DFT results

Task: estimate the r²SCAN result for antifluorite dimagnesium carbide.
Answer: bulk modulus 98 GPa
Experiment gives it a bulk modulus of 87 GPa (cubic).

Task: estimate the r²SCAN result for a (100)-oriented surface of FeTi2Si2 (space group #127) (9.0 Å film) (remark: doubtful).
Answer: work function 4.03 eV

Q: What does GGA-PBEsol give for RuRh2Pt (space group #99)?
A: The density of states within about 0.2 eV of the Fermi level is 1.160 states/eV per atom, the mean Fermi velocity is 4.417 10⁵ m/s, the shear modulus (Hill average) is 170.2 GPa, the Young's modulus (Hill average) is 429.7 GPa, the elastic constant C11 is 566.7 GPa and the elastic constant C12 is 134.3 GPa.

Task: estimate the GGA-PBEsol result for IrNiO4 (space group #109).
Answer: density of states within about 0.4 eV of the Fermi level 0.622 states/eV per atom, spin polarisation near the Fermi level -0.56 %, shear modulus (Hill average) 48.44 GPa, Young's modulus (Hill average) 136.0 GPa, elastic constant C11 458.3 GPa and elastic constant C12 71.34 GPa

Q: What does SevenNet-0 (machine-learned potential) give for K2CdGeO4 (space group #82) (remark: doubtful: it relaxed to a cell whose proportions differ from the given one's by over 8%)?
A: The shear modulus (Hill average) is 14.35 GPa, the Young's modulus (Hill average) is 38.80 GPa, the elastic constant C11 is 95.24 GPa, the elastic constant C12 is 29.09 GPa, the elastic constant C13 is 42.71 GPa and the elastic constant C33 is 37.85 GPa.

Q: What does r²SCAN give for Hf4Ta4Mn3Ru5 (space group #215)?
A: The density is 13.93 g/cm³, the mean distance to the nearest neighbour is 2.720 Å, the lattice constant a is 6.310 Å, the mean distance from Mn to its 8 nearest neighbours is 2.725 Å and the mean distance from Ru to its 8 nearest neighbours is 2.737 Å.

Q: What does GGA-PBEsol give for Mn2FeCo (space group I4/mmm) (remark: doubtful)?
A: The density of states within about 0.2 eV of the Fermi level is 1.120 states/eV per atom, the mean Fermi velocity is 3.190 10⁵ m/s, the spin polarisation near the Fermi level is 33.80 % and the largest spin moment on one atom is 1.137 μB.

Task: estimate the r2SCAN+D3(BJ)-ATM result for a (100)-oriented surface of ZrSnS4 (space group #4) (6.2 Å film).
Answer: ionization energy 6.93 eV

Q: What does r2SCAN+D3(BJ)-ATM give for MgO8Cl2 (space group #14)?
A: The calculated widest gap near the Fermi level is 6.605 eV and the calculated gap between filled and empty levels is 6.605 eV.

Q: What does GGA-PBEsol give for a (11-20)-oriented surface of Li2Ba2PSb (space group #187) (7.0 Å film)?
A: The electron affinity is 2.59 eV.

Task: estimate the HSE result for BaAu2SiS2Se2 (space group #18).
Answer: median energy of the optical transitions 6.460 eV

Q: What does r²SCAN give for a neutral Cu antisite on the Ni site in V2NiCu (space group #123) (36-atom cell, from the pure elements)?
A: The formation energy is 0.58 eV.

Task: estimate the GGA-PBEsol result for Sr2ZnSb2 (space group #36).
Answer: formation energy -0.82 eV per atom

Q: What does PET-OMAD-S (machine-learned potential) give for a neutral Al monovacancy (site 8 of 8) in TiMo2Al8 (space group #8) (33-atom cell, from the pure elements)?
A: The formation energy is 2.20 eV.

Q: What does r²SCAN give for a neutral Hf antisite on the Ga site in Heusler HfCo2Ga (32-atom cell)?
A: The mean outward shift of the defect site's first shell of neighbours is -0.004 Å and the largest shift of a host atom is 0.065 Å.

Q: What does GGA-PBEsol give for a (11-20)-oriented surface of BaReF6 (space group #166) (3.7 Å film)?
A: The ionization energy is 5.10 eV.